Within r²SCAN, YRh5InAs2 (space group P4/mmm) is found to have an imaginary part of the interband dielectric function at 3 eV of 12 and an imaginary part of the interband dielectric function at 5 eV of 7.0.
Sr3Sn2Si2 (space group Immm) was studied in r²SCAN, where its imaginary part of the interband dielectric function at 3 eV equals 17 and its imaginary part of the interband dielectric function at 5 eV equals 5.8.